Q: What does DFT (PBEsol) give for Mg2S4Si (Fd-3m, no. 227)?
A: The formation energy per atom is -1.05 eV per atom.

Q: What does AM05 give for CuNiSb2Sr2 (P-6m2, no. 187)?
A: The formation energy per atom is -0.64 eV per atom.

Task: estimate the DFT (r2SCAN) result for Ca2LaLu (P4mm, no. 99).
Answer: formation energy per atom 0.07 eV per atom

Q: What does hybrid DFT (HSE06) give for In2Mg6Pt (P-62m, no. 189) (remark: doubtful: it includes the strain energy of another functional's geometry)?
A: The formation energy per atom is -0.36 eV per atom.

Q: What does DFT (r2SCAN) give for Pb2Sn2SeTe3 (R3m)?
A: The formation energy per atom is -0.42 eV per atom.

Q: What does DFT (r2SCAN) give for BaO6SrZn4 (C2/m, no. 12)?
A: The formation energy per atom is -2.03 eV per atom.

Task: estimate the DFT (PBEsol) result for In2KPbRbSn (Imm2, no. 44).
Answer: formation energy per atom -0.22 eV per atom

Q: What does PET-MAD-S 1.6 (machine-learned potential) give for Cs2TeICl5 (I4mm)?
A: The formation energy per atom is -1.47 eV per atom.

Q: What does BEEF-vdW give for Al5CuNi2 (Pm, no. 6)?
A: The formation energy per atom is -0.31 eV per atom.

Task: estimate the mBEEF result for InLuOY2 (P4/mmm, no. 123).
Answer: formation energy per atom -1.51 eV per atom

Task: estimate the MS-B86bl result for GeHf4Si3 (Pmm2, no. 25).
Answer: formation energy per atom -0.40 eV per atom

Task: estimate the MS-PBEl result for Ta4W4TiRu (P-1).
Answer: formation energy per atom -0.13 eV per atom

Task: estimate the DFT (LDA) result for MgO2Zn (Pmn2_1, no. 31) (remark: doubtful: it includes the strain energy of another functional's geometry).
Answer: formation energy per atom -2.28 eV per atom

Task: estimate the DFT (LDA) result for HgPb5Se6 (C2/m, no. 12) (remark: doubtful: it includes the strain energy of another functional's geometry).
Answer: formation energy per atom -0.42 eV per atom

Q: What does DFT (PBEsol) give for AlRbSi (P-6m2, no. 187)?
A: The formation energy per atom is 0.00 eV per atom.

Q: What does SOGGA11 give for Al4In3Sb7 (R3m, no. 160)?
A: The formation energy per atom is -0.08 eV per atom.